SiCl3 adsorbed on the Mo(110) surface / RPBE//rev-vdW-DF2 (remark: the same calculation in rev-vdW-DF2 missed its lab check; some starts fell apart, so it may be short-lived) / ΔEf (vs. HCl(g), SiH4(g), H2(g)) -3.19 eV
atomic Si adsorbed on Ni/Si-terminated NiSi(010) (axes b < a < c) / r2SCAN+rVV10//rev-vdW-DF2 (remark: the same calculation in rev-vdW-DF2 missed its lab check) / formation energy w.r.t. SiH4(g) + H2(g) -0.50 eV
CH adsorbate on Al3Ta(110), Al-terminated / r2SCAN+rVV10//rev-vdW-DF2 (remark: the same calculation in rev-vdW-DF2 missed its lab check) / formation energy w.r.t. CH4(g) + H2(g) 1.62 eV
N dopant at the O site of amorphous In-Ga-O with cation ratio In:Ga = 1:2, at an O site originally bonded to Ga at 1.81 Å, Ga at 1.86 Å, In at 2.06 Å, Fermi level at the conduction band minimum, against ½N2 and ½O2 / HISS (remark: a learned potential made the glass; not checked against measurements, and a related check on crystals missed; one site in one model) / E_f (q = +1) 6.73 eV / E_f (q = -1) 3.79 eV
interstitial F in non-crystalline InGaZnO4, at a site where it rests at charge -1 as a fluoride ion, with F bonded to Zn at 1.96 Å, Ga at 2.00 Å, Fermi level at the conduction band minimum, against ½F2 / r2SCAN (remark: a learned potential made the glass; not checked against measurements; one site in one model) / E_f (q = -1) -3.31 eV
interstitial H in amorphous In-Ga oxide (In:Ga = 2:1), mean over sites, Fermi level at the conduction band minimum, against ½H2 / DD-PBE0 (remark: a learned potential made the glass; not checked against measurements; some of its traps are shallow in r2SCAN, and may ionise in a larger cell) / E_f (q = -1) 0.69 eV
fluorine incorporated in place of oxygen in an amorphous oxide of In, Ga and Zn in the atomic ratio 5:1:6, mean over sites, Fermi level at the conduction band minimum, against ½F2 and ½O2 / HSE06 (relaxed in HSE06) (remark: a learned potential made the glass; not checked against measurements; some sites trap no further electrons; some of its traps are shallow in r2SCAN, and may ionise in a larger cell) / E_f (q = -1) 0.52 eV
fluorine incorporated in place of oxygen in an amorphous oxide of In, Ga and Zn in the atomic ratio 2:3:1, at an O site originally bonded to Ga at 1.87 Å, In at 2.12 Å, In at 2.14 Å, Fermi level at the conduction band minimum, against ½F2 and ½O2 / HISS (remark: a learned potential made the glass; not checked against measurements; one site in one model; includes a lasting rearrangement of the glass) / E_f (q = -1) -0.78 eV